First-principles data

amorphous InGaZnO4, O atom (bonded to 1 Ga and 2 Zn; 3.90 Å from the defect) at an O vacancy (charge +2; the missing O was bonded to 2 In and 1 Zn; nearest metals Zn at 2.1 Å, In at 2.2 Å, In at 2.4 Å, Ga at 3.1 Å and Ga at 3.4 Å) by HSE06 on r²SCAN geometries (remark: such values missed their lab check; a learned potential made the glass) -> ¹⁷O quadrupole coupling constant (C_Q) -2.96 MHz
gas-phase dissociative ionization e⁻ + GeH3(iBu) → GeH2(iBu)⁺ + H + 2 e⁻ by PBE0-D3(BJ)//ωB97X-D3(BJ) (remark: not checked against measurements) -> Eth (thermochemical, 0 K) 10.30 eV
cubic Y2O3 (Ia-3), Pt on Y's site, on the 24d site with 6 O neighbours at a mean 2.28 Å by G0W0@r²SCAN + r²SCAN relaxation energies (remark: spin-orbit coupling matters here, and is left out; less sure for a partly filled d or f shell; the host's gap may be too narrow; a doubtful quasiparticle; not converged with the cell's size; not checked against measurements) -> transition level (1−/3−) above Ev 4.10 eV
iridium (Fm-3m), Mg on Ir's site at the 1/2⟨110⟩ 60° dislocation, Burgers vector 1/2⟨110⟩, line along ⟨110⟩, glide plane (111), one defect per 8.1 Å of line by GGA-PBEsol (remark: the same calculation in r2SCAN missed its lab check in other metals) -> binding energy to the dislocation (positive = attractive) 0.72 eV
ligand-exchange pathway from TiF4 + AlH3 to TiHF3 + AlH2F in the gas phase by ωB97X-D3(BJ) -> reacting Ti-F bond length in reactant 1 1.74 angstrom, Mayer bond order of the first reactant's reacting titanium–fluorine bond 0.98, Hirshfeld partial charge on the Ti atom of the first reactant 0.84 e, bond distance d(Al–H) (reactant 2, reacting bond) 1.59 angstrom, Mayer bond index for the Al-H bond that reacts in the second reactant 0.95, q(Al) (Hirshfeld, second reactant) 0.49 e
Hf_Mo with an adjacent Se vacancy in freestanding single-layer 2H-MoSe2 by HSE (remark: not checked against measurements) -> formation energy when neutral (from hcp Hf, bcc Mo and solid Se) 2.13 eV
a-InGaO (In:Ga = 1:2), O atom (bonded to 1 In and 2 Ga at 1.80 to 2.31 Å), defect-free, quenched sample 2 by r²SCAN (remark: such values missed their lab check; a learned potential made the glass; the sign means little, as η is near 1) -> ¹⁷O quadrupole coupling constant (C_Q) 5.68 MHz, quadrupolar asymmetry parameter ηQ 1
Ca-substituted perovskite SrTiO3 (4 Ca on Sr sites per 8 formula units), one quasi-random cell, (001) film at 0% biaxial strain, space group Pm, pseudocubic axes a ≤ b by r²SCAN+rVV10 (remark: not checked against measurements; the perovskite cell's tilts and polarity may come from its cation order; for one orientation of the dopants; the cell is polar, so this may be a frozen ferroelectric's response; omits the quantum motion that keeps real SrTiO3 non-polar; includes local shifts around the defects) -> P_ionic from formal oxidation states 23.6 μC cm⁻²
clean m-HfO2(-111), Hf atom (in C9H24HfN3; bonded to 3 N, and to 3 O of the surface) of the adsorbed product of the step Hf(NEtMe)4 → Hf(NEtMe)3* + NEtMe*, coverage 0.76 per nm² by HSE06 ΔSCF on r²SCAN+rVV10 geometries (remark: its lab check passed, but had no case like this; its calibration, in a metal, may not carry over; the product may have lower forms; less sure for a transition metal in a compound) -> binding energy Eb of the hafnium 4f7/2 level with respect to the vacuum level of the surface without adsorbates (calibrated to one measured line) 21.17 eV
migration of the O atom deeper into NbSi2 at its Si-terminated (10-12) surface, the most weakly bound atom of an adsorbed layer of 4.9 O atoms/nm² (5 per cell), with the others left on the surface, from its most stable site on the surface to that up to 2.15 Å deep by BEEF-vdW + harmonic transition-state theory on rescaled rev-vdW-DF2 geometries and vibrations (remark: not checked against measurements; a lower route may have been missed; the saddle leads to a state with another adatom moved) -> log₁₀(k/s⁻¹) at 200 °C -8.1, log₁₀(k/s⁻¹) at 300 °C -4.4, log₁₀(k/s⁻¹) at 400 °C -1.8
fluorite-type CoSi2 (Fm-3m), Cu migration by the vacancy mechanism, path: the lowest for long-range travel, on Co's site, paired with a vacancy of Co by RPBE (remark: a rival form or path lies close; not checked against measurements) -> migration volume (positive if pressure raises the barrier) 4.9 Å^3, lowest slope of migration energy vs. tensile biaxial strain in the (001) plane among hop orientations -68 meV/%, dE_m/dε for in-plane biaxial strain, (001) plane (ε > 0 in tension, max. over orientations) -8 meV/%, minimum strain derivative of the migration barrier over orientations, uniaxial stress along [100] (tensile strain positive) -32 meV/%, highest change in migration barrier per unit tensile strain over all orientations, uniaxial stress along [100] 5 meV/%
the gas-phase dissociative electron attachment e⁻ + GeH2F → GeHF + H⁻ by B2GP-PLYP-D3(BJ)//ωB97X-D3(BJ) (remark: not checked against measurements) -> Eth (thermochemical, 0 K) 1.30 eV
amorphous In-Ga-Zn oxide (In:Ga:Zn = 2:2:1), Zn atom (bonded to 4 O at 1.88 to 2.10 Å), defect-free, quenched sample 3 by r²SCAN with semicore states (remark: such values missed their lab check; a learned potential made the glass) -> ⁶⁷Zn C_Q -21.4 MHz
β-Si3N4(0001) with 6.0 NH2 and 6.0 NH per nm², surface N atom (bonded to 2 H and Si, and to Al of the adsorbate; donating an H bond to N; level with the adsorbate-free surface's top heavy atom) beside intact adsorbed AlEt3, coverage 0.67 per nm² by r²SCAN ΔSCF on r²SCAN+rVV10 geometries (remark: its lab check passed, but had no case like this) -> binding energy Eb of the nitrogen 1s level with respect to the vacuum level of the surface without adsorbates (calibrated to one measured line) 402.68 eV, ΔBE(N 1s) vs. the substrate peak 2.26 eV, N 1s XPS shift due to initial-state effects, measured from the substrate's own peak 1.56 eV, final-state contribution to the N 1s core-level shift relative to the substrate peak 0.70 eV
Si(111), with one H on each top Si atom, then modified (H replaced by Cl: 0.9 per nm²), recoil ejection of Cl from the surface, kick along the outward normal to the Cl atom, which has 1 Cl-Si bond to the surface and is outermost, 1.15 nm² cell at 0 K by HSE06 on r²SCAN geometries (remark: the same calculation in r2SCAN missed its lab check on differences between elements' cohesive energies) -> unrelaxed binding energy of Cl (cost of removal as a neutral atom, all atoms fixed) 4.17 eV
the gas-phase dissociative ionization e⁻ + Pd(acac)2 → Pd(acac)⁺ + acac + 2 e⁻, acac: acetylacetonato by ωB97M-V//ωB97X-D3(BJ) (remark: not checked against measurements) -> Eth (thermochemical, 0 K) 10.97 eV
bare Mo(110), I atom (bonded to Hf, and to 3 Mo of the surface; one of 3 alike) of intact adsorbed HfI4, coverage 0.89 per nm² by r²SCAN ΔSCF on r²SCAN+rVV10 geometries (remark: not checked against measurements; partly dissociated, with a bond stretched by over 18%) -> I 3d5/2 binding energy shift relative to I bonded to Hf in gas-phase HfI4 (work function of the adsorbate-free surface added) -1.11 eV, I 3d5/2 BE shift, initial-state part (adsorbate-free surface WF added, reference: I bonded to Hf in gas-phase HfI4) 1.39 eV, screening term in ΔEB(I 3d5/2) relative to Hf-bound I in HfI4(g), with the adsorbate-free work function φ added to the Fermi-referenced EB -2.50 eV
amorphous carbon-doped silicon oxide (SiCOH) with a methyl/Si molar ratio of unity (represented by Si22C22O33H66), reaction Si-O + HF → Si-F + H-O of one molecule with one Si-O bond, at one 1.62 Å bond picked as typical, with the attacked Si bonded to 3 O and 1 C, and the leaving O to 2 Si at an angle of 150° to the bond by transition-state theory on r²SCAN+rVV10 (remark: not checked against measurements; the glass is a bond-switching model; no tunnelling or back reaction) -> log₁₀ A (pre-exponential factor A in s⁻¹, with zero-point correction, 25 °C) 12.8, log10 of the reaction rate constant k in s⁻¹ at 400 °C, starting from the molecular precursor state beside the bond 2.2, log10 of the reaction rate per bond in s⁻¹ at 400 °C, in equilibrium with the gas at 1 bar -1.1, log₁₀ A (pre-exponential factor A in s⁻¹, with zero-point correction, 400 °C) 12.4, log10 of the reaction rate constant k in s⁻¹ at 900 °C, starting from the molecular precursor state beside the bond 6.4, log10 of the reaction rate per bond in s⁻¹ at 900 °C, in equilibrium with the gas at 1 bar 1.7
In2O3 with an amorphous structure, In atom (bonded to 5 O; 3.24 Å from the defect) at interstitial H (charge +1; as a hydroxyl; nearest metals In at 2.6 Å, In at 2.7 Å, In at 2.8 Å, In at 2.9 Å and In at 3.1 Å) by HSE06 on r²SCAN geometries (remark: such values missed their lab check, which had only other elements; a learned potential made the glass) -> quadrupole coupling constant C_Q of ¹¹⁵In -216 MHz
CHNH2 adsorbed on Al/Rh-terminated RhAl(110) by RPBE//rev-vdW-DF2 (remark: the same calculation in rev-vdW-DF2 missed its lab check) -> energy of formation from CH4(g), NH3(g) and H2(g) 1.81 eV
relaxed Si0.5Ge0.5(001) capped with SiO2, model's 3 Si atoms bonded to three O and one Ge in the Si0.5Ge0.5 in a stack by PBEsol on HSE06 geometries (remark: atoms' shifts narrowly missed their lab check; one small model of the interface; the alloy is an ordered stand-in; the frozen core made Si's shifts 12% too large in test molecules) -> mean initial-state Si 2p BE shift vs. the mean line inside the Si0.5Ge0.5 1.15 eV, minimum initial-state ΔBE(Si 2p) vs. mean line in the Si0.5Ge0.5 interior 0.93 eV, maximum Si 2p BE shift in the initial-state approximation, referenced to the mean BE inside the Si0.5Ge0.5 1.31 eV
P on Si's site with added H near the interface of HfO2/SiO2 on Si0.75Ge0.25(001) strained to Si, 3.1 Å into the Si0.75Ge0.25 from interface 1, the upper (001) face of Si0.75Ge0.25 against SiO2 by HSE (remark: one site in one model; the passivant doesn't stay bonded at the defect) -> total spin magnetic moment (q = +2) 0.00 μB
alpha-beryllia, pair made of interstitial hydrogen and boron on the beryllium site (H_i–B_Be), charge -2, C1 symmetry, local vibrational mode: the highest of 3, mainly a stretch of B-H by r²SCAN -> change in harmonic wavenumber upon deuteration at the defect's H site -800.1 cm^-1, harmonic frequency ratio r = ω(H)/ω(D) for deuterium substitution of the defect's hydrogen 1.361, ¹¹B→¹⁰B isotope shift of the harmonic frequency for the defect's B atom 11.2 cm^-1
a-InZnO (In:Zn = 1:1), metal with a share of the trapped electrons at interstitial H (charge -1; with two electrons trapped on metals) by LAK on r²SCAN geometries (remark: such values missed their lab check, which had only other elements; a learned potential made the glass; most sites may ionize in a larger cell; some sites aren't minima in HSE06; most sites include a lasting rearrangement of the glass; most sites are probably less stable than at charge +1) -> mean magnitude of the ¹¹⁵In quadrupolar coupling constant C_Q over 21 sites where that atom is In 271 MHz, min abs(C_Q) for ¹¹⁵In over 21 sites where that atom is In 115 MHz, ¹¹⁵In nuclear quadrupole coupling constant C_Q (absolute value, maximum over 21 indium sites) 438 MHz, site-to-site variation in the absolute ¹¹⁵In quadrupole coupling constant C_Q (1σ, 21 indium sites) 91 MHz, ¹¹⁵In NMR quadrupolar coupling magnitude abs(C_Q), averaged over the 6 sites with 3 In–O bonds each 336 MHz, ¹¹⁵In NMR quadrupolar coupling magnitude abs(C_Q), averaged over the 10 sites with 4 In–O bonds each 259 MHz
isolated system of one neutral calcium atom and one neutral copper atom, lowest electronic state found, head-on collision, by centre-of-mass energy by scalar-relativistic MP2 (remark: not checked against measurements) -> distance of closest approach at 1 eV 1.890 angstrom, distance of closest approach at 3 eV 1.708 angstrom, distance of closest approach at 10 eV 1.438 angstrom, distance of closest approach at 30 eV 1.195 angstrom, distance of closest approach at 100 eV 0.932 angstrom, distance of closest approach at 300 eV 0.708 angstrom
the gas-phase dissociative ionization e⁻ + TeCl(NEtMe) → Te(NEtMe)⁺ + Cl + 2 e⁻ by B2GP-PLYP-D3(BJ)//ωB97X-D3(BJ) (remark: not checked against measurements; a ground state's spin is unsure) -> Eth (thermochemical, 0 K) 9.98 eV
pristine Pt(111), one impact of a neutral 14.3 eV Xe atom, incident at 45° from the normal, on a line that passes 0.92 Å from Pt at the top and 1.05 Å from Pt at the top, slab at 0 K, depths below the host's highest atom, negative above it by r²SCAN molecular dynamics (remark: one trajectory, not a mean) -> nearest-neighbor distance dNN of the projectile at 87.2 fs 1.95 angstrom, nearest-neighbor distance dNN of the projectile at 94.9 fs 2.04 angstrom, nearest-neighbor distance dNN of the projectile at 139.2 fs 3.17 angstrom, nearest-neighbor distance dNN of the projectile at 180.9 fs 3.49 angstrom, nearest-neighbor distance dNN of the projectile at 201.6 fs 3.81 angstrom, nearest-neighbor distance dNN of the projectile at 243.4 fs 4.68 angstrom
gas-phase reaction Si(CH3)3(NHSi(CH3)3) + SiF(OH)(OSiH3)2 → Si(CH3)3(OSiF(OSiH3)2) + Si(CH3)3(NH2), second reactant: a molecular model of a silanol beside a fluoride; surface modeled: silica by r²SCAN-D4//ωB97X-D3(BJ) (remark: not checked against measurements) -> enthalpy of the singlet transition state relative to the separated reactants at 298 K 47.4 kJ/mol
the reaction TaHI4* + H* → TaI4* + H2* on Al-terminated Al3Ta(110) by optB88-vdW//rev-vdW-DF2 (remark: this method puts whole depositions too far uphill) -> reaction energy for separately adsorbed reactants and products 0.01 eV
vacuum-separated ZrO2 (010) slab containing 6 cation layers and constructed from the monoclinic structure (space group P21/c), at -1.5% biaxial strain, bare by r²SCAN+rVV10 (remark: not checked against measurements) -> in-plane normal stress of the equally strained bulk along the 5.05 Å lattice vector (positive in tension) -3.93 GPa, in-plane σ_bulk perpendicular to the 5.05 Å cell edge at the same strain (σ > 0 in tension) -3.21 GPa, bulk shear stress magnitude τ at the same strain (in-plane, along the 5.05 Å cell edge) 1.34 GPa, surface stress along the 5.05 Å cell edge (tensile positive) -0.53 N/m, surface stress component perpendicular to the 5.05 Å axis (positive in tension) 2.16 N/m, shear surface stress along the 5.05 Å cell edge (absolute value) 0.47 N/m
δ-ZnCl2(100), reaction Zn* + 2 Cl* + C2H6(g) → Zn vacancy + ZnCl(C2H5)(g) + HCl(g) at a top Zn atom (originally bonded to 4 Cl), 1.82 nm² cell by r²SCAN+rVV10 (remark: this method missed its lab check on which materials etch) -> ΔE_rxn per atom removed (overall reaction) 4.05 eV
gaseous SiH2(SMe2), name: (dimethyl sulfide)dihydridosilicon by binary-encounter-Bethe (BEB) theory on Hartree-Fock orbitals with an ωB97M-V threshold (remark: not checked against measurements) -> 50 eV total electron ionisation (EI) cross-section 13.8 Å², 70 eV total electron ionisation (EI) cross-section 13.9 Å², 100 eV total electron ionisation (EI) cross-section 13.1 Å², 200 eV total electron ionisation (EI) cross-section 9.83 Å², 500 eV total electron ionisation (EI) cross-section 5.54 Å², 1000 eV total electron ionisation (EI) cross-section 3.30 Å²